At the r2SCAN+rVV10 level, TlAlS2 (I4/mcm) (remark: the crystal is unstable) shows an energy to give off solid S of 1.60 eV per atom.